Calculated properties

amorphous SiO₂ with 4.1 OH/nm², reaction O-H* + Hf(NMe2)4 → O-Hf(NMe2)3* + HNMe2 (Hf(NMe2)4 = tetrakis(dimethylamido)hafnium) at a full inhibitor layer of pivalic acid (bound by tBuCOOH + OH* → C5H9O2* + H2O; 2.8 per nm²), less one molecule per cell,, 1.45 nm² cell, gas at 10 Pa by transition-state theory on r²SCAN+rVV10 (remark: not checked against measurements; one patch of a glass that a learned potential made; the slab has a lower form; with estimated vibrations) → Arrhenius activation energy for desorption of the gaseous product at 250 °C 0.64 eV, lg(A/s⁻¹), desorption of the gaseous product, T = 250 °C 16.8, log10 k_des (k_des in s⁻¹) for the gaseous product at 250 °C 10.6
amorphous Ta2O5 with 4.7 OH per nm², reaction C2H3O2* + H2O → AcOH + OH* at a full inhibitor layer of acetic acid (bound by AcOH + OH* → C2H3O2* + H2O; 3.9 per nm²), 1.27 nm² cell, gas at 10 Pa by transition-state theory on optB88-vdW//r²SCAN+rVV10 (remark: r2SCAN+rVV10 missed its lab check on layers' densities and losses; one patch of a glass that a learned potential made; the reference surface relaxed to a lower form; the slab has a lower form) → Arrhenius activation energy for desorption of the gaseous product at 250 °C 1.41 eV, log10 k_des (k_des in s⁻¹) for the gaseous product at 250 °C 4.3, base-10 logarithm of the reactive sticking coefficient, 250 °C -4.8
amorphous Si3N4 with 4.3 F and 4.3 NH per nm², reaction N-H* + MoCl5 → N-MoCl4* + HCl, 1.16 nm² cell, gas at 10 Pa by transition-state theory on r²SCAN+rVV10 (remark: not checked against measurements; its edge-sharing tetrahedra may be unusually reactive; one patch of a glass that a learned potential made; the slab has a lower form) → Arrhenius activation energy for desorption of the gaseous product at 250 °C 0.34 eV, lg(A/s⁻¹), desorption of the gaseous product, T = 250 °C 14.8, log10 k_des (k_des in s⁻¹) for the gaseous product at 250 °C 11.5
amorphous Al₂O₃ with 7.2 OH/nm², reaction C2H3O2* + H2O → AcOH + OH* at a full inhibitor layer of acetic acid (bound by AcOH + OH* → C2H3O2* + H2O; 5.4 per nm²), 1.11 nm² cell, gas at 10 Pa by transition-state theory on ωB97M-V//r²SCAN+rVV10 (remark: r2SCAN+rVV10 missed its lab check on layers' densities and losses; one patch of a glass that a learned potential made; the slab has a lower form; with estimated vibrations) → Arrhenius activation energy for desorption of the gaseous product at 250 °C 0.75 eV, log10 k_des (k_des in s⁻¹) for the gaseous product at 250 °C 11.9
amorphous TiO2 with 4.1 OH per nm², reaction O-H* + Ru(EtCp)2 → O-Ru(EtCp)* + EtCpH (Ru(EtCp)2 = bis(ethylcyclopentadienyl)ruthenium) at a full inhibitor layer of 3-hexyne (bound by hexyne + H* → C6H11*; 2.7 per nm²), less one molecule per cell,, 1.46 nm² cell, gas at 10 Pa by transition-state theory on HSE06-D3(BJ)//r²SCAN+rVV10 (remark: not checked against measurements; one patch of a glass that a learned potential made; the separated products may be too high; with estimated vibrations) → Arrhenius activation energy for desorption of the gaseous product at 250 °C 1.19 eV, log10 k_des (k_des in s⁻¹) for the gaseous product at 250 °C 6.8
amorphous HfO₂ with 6.7 OH/nm², reaction C2H3O2* + H2 → AcOH + H* at a full inhibitor layer of acetic acid (bound by AcOH + OH* → C2H3O2* + H2O; 6.7 per nm²), 1.19 nm² cell, gas at 10 Pa by transition-state theory on optB88-vdW//r²SCAN+rVV10 (remark: r2SCAN+rVV10 missed its lab check on layers' densities and losses; one patch of a glass that a learned potential made; with estimated vibrations) → Arrhenius activation energy for desorption of the gaseous product at 250 °C 0.65 eV, log10 k_des (k_des in s⁻¹) for the gaseous product at 250 °C 10.6
(0001) facet of wurtzite-type ZnO bearing 5.6 bridging hydroxyl (OH) groups per square nanometer, reaction OH* + aniline → NHPh* + H2O, 1.08 nm² cell, gas at 10 Pa by transition-state theory on ωB97M-V//r²SCAN+rVV10 (remark: not checked against measurements; the polar slab has an unscreened field) → Arrhenius activation energy for desorption of the gaseous product at 250 °C 0.90 eV, log10 k_des (k_des in s⁻¹) for the gaseous product at 250 °C 7.8
bare TiN(100) slab, reaction [CH3O]* + Ru(tmm)(CO)3 → [CH3O]Ru(tmm)(CO)2* + CO (Ru(tmm)(CO)3 = tricarbonyl(trimethylenemethane)ruthenium) at a full inhibitor layer of trimethoxy(propyl)silane (bound by Si(nPr)(OMe)3 → SiC5H13O2* + CH3O*; 1.7 per nm²), less one molecule per cell,, 1.78 nm² cell, gas at 10 Pa by transition-state theory on rev-vdW-DF2//r²SCAN+rVV10 (remark: not checked against measurements; with estimated vibrations) → Arrhenius activation energy for desorption of the gaseous product at 250 °C 0.30 eV, log10 k_des (k_des in s⁻¹) for the gaseous product at 250 °C 12.9
bare W(110) slab, reaction CH3O3S* + H2 → MeSO3H + H* at a full inhibitor layer of methanesulfonic acid (bound by MeSO3H → CH3SO3* + ½ H2; 6.1 per nm²), 1.48 nm² cell, gas at 10 Pa by transition-state theory on r²SCAN+rVV10 (remark: this method missed its lab check on layers' densities and losses) → Arrhenius activation energy for desorption of the gaseous product at 250 °C 0.70 eV, lg(A/s⁻¹), desorption of the gaseous product, T = 250 °C 18.7, log10 k_des (k_des in s⁻¹) for the gaseous product at 250 °C 11.9
Cu₂O(100) surface bearing 5.6 bridging OH groups per nm², representing the native oxide of copper, reaction Ru(C6H6)(chd) → C12H13Ru* + H* (by C-H scission, and then H2O leaves to the gas, taking the surface's OH with it; Ru(C6H6)(chd) = (benzene)(1,3-cyclohexadiene)ruthenium), 1.43 nm² cell, gas at 10 Pa by transition-state theory on HSE06-D3(BJ)//r²SCAN+rVV10 (remark: not checked against measurements) → Arrhenius activation energy for desorption of the gaseous product at 250 °C 0.53 eV, log10 k_des (k_des in s⁻¹) for the gaseous product at 250 °C 10.5
bare Cu(111), reaction [C6H6N]* + Hf(OtBu)4 → OtBu* + [C6H6N]Hf(OtBu)3 (Hf(OtBu)4 = tetrakis(tert-butoxo)hafnium) at a full inhibitor layer of aniline (bound by aniline → C6H6N* + ½ H2; 5.4 per nm²), 1.48 nm² cell, gas at 10 Pa by transition-state theory on optB88-vdW//r²SCAN+rVV10 (remark: not checked against measurements; a surface atom is drawn up, over an unknown barrier; with estimated vibrations) → Arrhenius activation energy for desorption of the gaseous product at 250 °C 1.84 eV, log10 k_des (k_des in s⁻¹) for the gaseous product at 250 °C 1.9
hydroxylated m-ZrO₂(1̄11) slab carrying 4.5 bridging OH per nm², reaction Ru(PhEt)(Et-chd) → Ru(PhEt)* + Et-chd (Ru(PhEt)(Et-chd) = (1-ethyl-1,4-cyclohexadiene)(ethylbenzene)ruthenium), 1.33 nm² cell, gas at 10 Pa by transition-state theory on r²SCAN+rVV10 (remark: not checked against measurements; a structure isn't fully relaxed; with estimated vibrations) → Arrhenius activation energy for desorption of the gaseous product at 250 °C 0.51 eV, lg(A/s⁻¹), desorption of the gaseous product, T = 250 °C 14.8, log10 k_des (k_des in s⁻¹) for the gaseous product at 250 °C 9.8
bare Mo(110) slab, reaction C4H9S* + H2O → BuSH + OH* at a full inhibitor layer of butanethiol (bound by BuSH → C4H9S* + ½ H2; 5.9 per nm²), 1.54 nm² cell, gas at 10 Pa by transition-state theory on rev-vdW-DF2//r²SCAN+rVV10 (remark: r2SCAN+rVV10 missed its lab check on layers' densities and losses) → Arrhenius activation energy for desorption of the gaseous product at 250 °C 1.09 eV, log10 k_des (k_des in s⁻¹) for the gaseous product at 250 °C 8.9
amorphous MoO₃ with 4.1 × 10¹⁴ OH/cm² (model of Mo native oxide), reaction O-H* + Mo(NtBu)2(NMe2)2 → O-Mo(NtBu)2(NMe2)* + HNMe2 (Mo(NtBu)2(NMe2)2 = bis(tert-butylimido)bis(dimethylamido)molybdenum), 1.46 nm² cell, gas at 10 Pa by transition-state theory on HSE06-D3(BJ)//r²SCAN+rVV10 (remark: not checked against measurements; an upper limit; one patch of a glass that a learned potential made) → Arrhenius activation energy for desorption of the gaseous product at 250 °C 0.63 eV, log10 k_des (k_des in s⁻¹) for the gaseous product at 250 °C 11.3